{"compound": "cesium lanthanum sulfate", "space_group": "P-3", "method": "HSE06", "calculated direct band gap [eV]": 7.28, "calculated band gap including spin-orbit coupling [eV]": 7.20}
{"compound": "Ca2MnRhO6", "space_group": "P21/m", "method": "r2SCAN+U", "magnetic moment per atom [μ_B/atom]": 0.2}
{"compound": "HoH2", "space_group": "Fm-3m", "method": "r²SCAN", "Im ε_inter at ħω = 0.5 eV": 0.00, "Im ε_inter at ħω = 0.75 eV": 0.00, "Im ε_inter at ħω = 1 eV": 0.00, "Im ε_inter at ħω = 1.25 eV": 0.00, "Im ε_inter at ħω = 1.5 eV": 0.00, "Im ε_inter at ħω = 2 eV": 0.02}
{"compound": "Sr2Pd4CuGa3", "space_group": "P-4m2", "method": "r²SCAN", "4d-projected local density of states at the Fermi level per eV per strontium atom": 0.44, "4d-projected local density of states at the Fermi level per eV per palladium atom": 0.25, "3d-projected local density of states at the Fermi level per eV per copper atom": 0.12, "4s-projected local density of states at the Fermi level per eV per gallium atom": 0.070, "4p-projected local density of states at the Fermi level per eV per gallium atom": 0.67}
{"compound": "CaAgP", "space_group": "P4/nmm", "method": "r²SCAN", "nearest-neighbour bond length d(Ag–P) [angstrom]": 2.75, "nearest-neighbour bond length d(Ca–P) [angstrom]": 2.94}
{"compound": "ullmannite-type PdSbSe", "method": "r²SCAN", "Im ε_inter at ħω = 0.5 eV": 84, "Im ε_inter at ħω = 0.75 eV": 39, "Im ε_inter at ħω = 1 eV": 22, "Im ε_inter at ħω = 1.25 eV": 20, "Im ε_inter at ħω = 1.5 eV": 23, "Im ε_inter at ħω = 2 eV": 15}
{"compound": "BaMg2Sn2", "space_group": "P4/nmm", "method": "r²SCAN", "product of resistivity and electron mean free path along the least favourable axis [×10⁻¹⁶ Ω m²]": 533}
{"compound": "potassium hexafluorobromate", "space_group": "R-3m", "method": "HSE06", "calculated E_g [eV]": 5.0}
{"compound": "Tl2Cu3(AsF6)F6", "space_group": "R-3m", "method": "HSE06", "max abs(m) in Cu atomic spheres [μ_B]": 0.56}
{"compound": "TiTaNb2Mo", "space_group": "P21/m", "method": "r²SCAN", "second-order elastic constant C44 [GPa]": 67.9, "second-order elastic constant C55 [GPa]": 62.5, "second-order elastic constant C66 [GPa]": 61.2, "second-order elastic constant C15 [GPa]": 10.2, "second-order elastic constant C25 [GPa]": -13.0, "second-order elastic constant C35 [GPa]": -7.0}
{"compound": "LaCe3Ac4N8", "space_group": "R-3m", "method": "r²SCAN", "product of resistivity and electron mean free path along the least favourable axis [×10⁻¹⁶ Ω m²]": 39.2, "transport spin polarisation [%]": -51}
{"compound": "Ni2Pt2SnSi", "space_group": "P4mm", "method": "r²SCAN", "calculated band gap including spin-orbit coupling [eV]": 0.00}
{"compound": "CaPd2Al3", "space_group": "P6/mmm", "method": "r²SCAN", "unscreened Drude ħω_p [eV]": 4.32, "minimum unscreened plasma energy over polarizations [eV]": 3.64, "lowest plasmon energy [eV]": 14.52, "−ε′/ε″ (633 nm)": 1.2, "absorptance averaged over the solar spectrum in the opaque limit [%]": 30, "luminous transmittance of a 10 nm thick film [%]": 40}
{"compound": "Ir2CuZn", "space_group": "C2/m", "method": "r²SCAN", "modulus of rigidity [GPa]": 89.9, "Young's modulus [GPa]": 241, "Poisson's ratio ν": 0.34, "crystal density [g/cm³]": 15.8, "B [GPa]": 247, "A^U": 1.1}
{"compound": "Zr2Ni4AlSi3", "space_group": "P-4m2", "method": "r²SCAN", "mean atomic volume [A^3/atom]": 14}
{"compound": "SrYAu2Ga2", "space_group": "P-3m1", "method": "r²SCAN", "hyperbolic window width [eV]": 0.00, "mean interband ε″ (800–2500 nm)": 16}
{"compound": "CoPd3Al6", "space_group": "P3m1", "method": "r²SCAN", "reflectance at a wavelength of 450 nm [%]": 43, "reflectance at a wavelength of 550 nm [%]": 46, "reflectance at a wavelength of 633 nm [%]": 47, "reflectance at a wavelength of 650 nm [%]": 47}
{"compound": "La2SF4", "space_group": "P42/mnm", "method": "r2SCAN+SOC", "energy separation of the spin-split valence bands [meV]": 0.00, "k-linear spin-splitting coefficient of the valence band [eV Å]": 0.00, "magnitude of the conduction-band spin splitting [meV]": 0.00, "k-linear conduction-band spin-splitting coefficient [eV Å]": 0.00}
{"compound": "YGeSb", "space_group": "Cmcm", "method": "r²SCAN", "electronic density of states at the Fermi level N(E_F) [per eV per atom]": 0.25}
{"compound": "Mn2PdTe6", "space_group": "P-31m", "method": "r2SCAN+rVV10", "Bader volume averaged over Mn sites [Å^3]": 12.5, "Bader volume averaged over Pd sites [Å^3]": 18.0, "Bader volume averaged over Te sites [Å^3]": 31.4}
{"compound": "ScPt2Si3", "space_group": "C2/m", "method": "r²SCAN", "mean interband ε″ (800–2500 nm)": 23}
{"compound": "CsPmIn2Br6", "space_group": "R3", "method": "r2SCAN+rVV10", "E(VB) − E(VB−1) [eV]": 0.57}
{"compound": "Ti2MnIr2AuAl2", "space_group": "P-4m2", "method": "r²SCAN", "mean atomic volume [A^3/atom]": 14}
{"compound": "half-Heusler GdPtBi", "method": "r2SCAN+rVV10", "Fermi-level density of states g(E_F) in the presence of SOC [per eV per atom]": 0.015}
{"compound": "C15H16FeO2", "space_group": "P21", "method": "r2SCAN+rVV10", "electron density-of-states effective mass [m_e]": 10, "effective density of states for electrons at T = 300 K [cm⁻³]": 7.9e+20, "energy difference between the first and second conduction bands [eV]": 0.00, "valence band DOS mass [m_e]": 35, "effective density of states in the valence band at 300 K [cm⁻³]": 5.2e+21, "E(VB) − E(VB−1) [eV]": 0.00}
{"compound": "SrCu2P2", "space_group": "P4/nmm", "method": "r²SCAN", "wavelength of the reflectance dip [nm]": 530, "R at the reflectance dip [%]": 23}
{"compound": "TaNbGe4", "space_group": "C2/m", "method": "r²SCAN", "mean interband ε″ (800–2500 nm)": 24}
{"compound": "HgBi2", "space_group": "C2/c", "method": "r2SCAN+rVV10", "reflectance at a wavelength of 450 nm [%]": 78, "reflectance at a wavelength of 550 nm [%]": 85, "reflectance at a wavelength of 633 nm [%]": 86, "reflectance at a wavelength of 650 nm [%]": 86}
{"compound": "RbKCuF4", "space_group": "Cmcm", "method": "r2SCAN+U", "magnetic moment per atom [μ_B/atom]": 0.0}
{"compound": "Cs2TlCd2Cl7", "space_group": "I4/mmm", "method": "r2SCAN+rVV10", "5p-projected electron count per Cs site in the occupied bands": 6.0, "occupied Cs 5p band center relative to the valence band maximum [eV]": -6.17, "6s-projected electron count per Tl site in the occupied bands": 2.0, "occupied Tl 6s band center relative to the valence band maximum [eV]": -2.74, "6p-projected electron count per Tl site in the occupied bands": 0.6, "4d-projected electron count per Cd site in the occupied bands": 10}
{"compound": "CaPd2Bi3", "space_group": "Pmc21", "method": "r2SCAN+rVV10", "plasma frequency [eV]": 2.97, "root-mean-square Fermi velocity [×10⁵ m/s]": 4.63, "ρ_0 × λ [×10⁻¹⁶ Ω m²]": 28.2, "smallest principal plasma frequency [eV]": 2.49, "plasma frequency along the direction where it is highest [eV]": 3.54, "ρλ product along the best axis [×10⁻¹⁶ Ω m²]": 20.9}
{"compound": "Cs4Fe3F10", "space_group": "Cmce", "method": "HSE06", "calculated direct band gap [eV]": 3.78}